First-principles data

harmonic transition-state theory on r2SCAN+rVV10//rev-vdW-DF2 gives the reaction Mo(C₂H₅)Cl₃* + H* → MoCl₃* + C₂H₆* on the Mo(110) surface (remark: the same calculation in rev-vdW-DF2 missed its lab check on barriers; further bonds break past the saddle) a log10 of the backward rate constant in site⁻¹ s⁻¹ at 300 °C and unit coverages of 13.1.